Calculations on Ti3Mo2 (R-3m) with PBEsol+DMFT yield a long-time d-shell moment in the paramagnet (maximum over sites) of 0.168 μ_B, a largest instantaneous d-electron local moment of 1.745 μ_B and a ratio of the quasiparticle effective mass to the band mass of 1.163.

Calculations on Th2NiMgN4 (Pmm2, No. 25) (+4.5% shear, axes [001] and [100]) with HSE06 hybrid DFT yield a strain energy of 1.681 meV per atom and a shear component of the stress tensor of 0.775 GPa.

Calculations on Rb2Na2SeTe (P4mm) with GGA-PBEsol yield a second-order elastic constant C33 of 29.80 GPa, a second-order elastic constant C44 of 9.09 GPa, a Poisson's ratio (Voigt–Reuss–Hill average) of 0.275, a longitudinal sound speed in the polycrystalline material of 3.045 km s⁻¹, a speed of sound (shear waves, polycrystal) of 1.696 km s⁻¹ and a θD from elastic constants of 174.7 K.

With r²SCAN+SOC, we obtain for Ba2Cd2In (Immm) a ΔEf of -0.42 eV atom⁻¹.

With GGA-PBEsol, we obtain for MoMn3 (Immm, No. 71) a density of electronic states g(E) within roughly 0.2 eV on either side of the Fermi level of 1.336 states/eV per atom, a Fermi velocity averaged over the Fermi surface of 2.428 10⁵ m/s, a degree of spin polarisation around EF of 45.99 %, a Hill-averaged shear modulus GH of 76.74 GPa, an E_Hill of 208.8 GPa and a largest on-site spin moment of 1.539 μ_B.

Calculations on InAlPAs (R3m) (at 2 GPa) with GLLB-SC yield a calculated band-gap energy of 2.38 eV.

Calculations on CaLi2Cl2Br2 (Cmmm, No. 65) with r2SCAN meta-GGA yield a mean atomic volume of 24.0 Å^3/atom.

Calculations on LaNaSe2 (R-3m, No. 166) with GGA-PBEsol yield a lowest q = 0 optical phonon frequency ν_opt (minus sign if imaginary) of 109.1 cm-1, a mean κ_lat (T = 300 K) of 2.869 W/(m·K), a κph(300 K) perpendicular to the c axis of 3.671 W/(m·K), a phonon thermal conductivity along the c-axis at room temperature of 1.265 W/(m·K) and a κl,avg (300 K, no isotope scattering) of 2.904 W/(m·K).

Calculations on InN (R3m, No. 160) with PET-OMAD-S (machine-learned potential) yield a ΔEf of -0.01 eV atom⁻¹. Experiment gives InN (P63mc) a formation enthalpy of -4.8 kcal/mol (298 K).

With DFT-LDA, we obtain for WNbC (P3m1, No. 156) a mean atomic volume of 12.8 Å^3/atom.

Calculations on Mg4KSb3 (R-3m, No. 166) (ε_biax = +3% in the (0001) plane) with MACE-MPA-0+D3(BJ) (machine-learned potential) yield a mean atomic volume of 29.8 Å^3/atom.

With r2SCAN meta-GGA, we obtain for Ca4As2ClBr (P2/m) (remark: doubtful) an average electron effective mass of 0.47 m0.